## one Ru atom on free-standing graphene with a single C vacancy, at 2% biaxial tension, where it lands, in a periodic sheet of 71 atoms
r2SCAN+rVV10 results
work function of the atom-bearing side: 4.03 eV

## atomic W adlayer on Si-terminated tetragonal WSi2(112), 1.24 nm² surface supercell
rev-vdW-DF2 results
Φ(θ = 0.8 nm⁻²): 4.47 eV
mean net charge per adsorbate from Bader analysis, coverage 0.8 per nm²: -0.07 e
Φ(θ = 17.7 nm⁻²): 4.68 eV
mean net charge per adsorbate from Bader analysis, coverage 17.7 per nm²: 0.03 e
Φ(θ = 19.3 nm⁻²): 4.42 eV
mean net charge per adsorbate from Bader analysis, coverage 19.3 per nm²: 0.02 e

## cubic Al (aluminum) (space group Fm-3m), free-standing [110] NW (diameter 1.28 nm), 23 atoms per unit cell
RPBE on rescaled r2SCAN geometries results
remark: this method missed its lab check on elements' work functions
electron work function: 4.06 eV

## pseudomorphic Ni on Ag(111), 2 monolayers
r2SCAN+rVV10 results
work function, φ: 4.17 eV
d_min between first-ML atoms and substrate Ag: 2.69 Å
Bader charge q per atom, first atomic layer: 0.12 e
absolute Hirshfeld spin moment per atom of the top layer: 0.91 μ_B
d-band center of the top layer relative to the Fermi level: -1.48 eV

## bare Ru(0001), inhibitor layer of acetone (bound by acetone → C3H5O* + ½ H2), 1.57 nm² cell, 0.6 molecules per nm²
r2SCAN+rVV10 results
work function φ: 4.71 eV

## NH* on Al/Rh-terminated RhAl(110), 1.01 nm² surface supercell
rev-vdW-DF2 results
remark: the surface itself rearranges
Φ(θ = 12.9 nm⁻²): 3.38 eV
mean net charge per adsorbate from Bader analysis, coverage 12.9 per nm²: -1.20 e

## tetragonal MoSi2 (molybdenum disilicide) (space group I4/mmm), unsupported 0.59-nm-thick nanosheet with (101) faces, made, atomic layers: 6, termination: Si on Mo (both surfaces), as-cut outer layer spacing: 0.99 Å
r2SCAN results
remark: this method missed its lab check on elements' work functions
electron work function: 5.01 eV

## atomic zinc overlayer on the cobalt (0001) surface, 0.85 nm² surface supercell
rev-vdW-DF2 results
Φ(θ = 1.2 nm⁻²): 4.71 eV
mean net charge per adsorbate from Bader analysis, coverage 1.2 per nm²: 0.17 e
Φ(θ = 11.8 nm⁻²): 4.66 eV
mean net charge per adsorbate from Bader analysis, coverage 11.8 per nm²: 0.06 e
Φ(θ = 14.1 nm⁻²): 4.74 eV
mean net charge per adsorbate from Bader analysis, coverage 14.1 per nm²: 0.05 e

## cubic NiAl (nickel monoaluminide) (space group Pm-3m), unsupported 1.73-nm-thick nanosheet with (111) faces, made, atomic layers: 21, termination: Al on both faces
r2SCAN results
remark: this method missed its lab check on elements' work functions
electron work function: 4.32 eV

## cubic NiSi2 (nickel disilicide) (space group Fm-3m), unsupported 0.31-nm-thick nanosheet with (111) faces, made, atomic layers: 3, termination: Si on Ni (both surfaces), as-cut outer layer spacing: 0.78 Å
r2SCAN results
remark: this method missed its lab check on elements' work functions
electron work function: 4.43 eV

## bare W(110), inhibitor layer of 3-hexyne (bound by hexyne → C6H9* + ½ H2), 1.48 nm² cell, 0.7 molecules per nm²
r2SCAN+rVV10 results
work function φ: 4.45 eV

## atomic O adlayer on Si-terminated TaSi2(10-12), 1.53 nm² surface supercell
rev-vdW-DF2 results
remark: the surface itself rearranges; lies above a mixture of thinner and denser layers in rev-vdW-DF2
Φ(θ = 11.8 nm⁻²): 5.51 eV
mean net charge per adsorbate from Bader analysis, coverage 11.8 per nm²: -1.52 e
Φ(θ = 18.3 nm⁻²): 5.55 eV
mean net charge per adsorbate from Bader analysis, coverage 18.3 per nm²: -1.53 e